| crystal | symmetry | method | bulk modulus B_0 [GPa] |
|---|---|---|---|
| La2MgY | #139 | r²SCAN | 31 |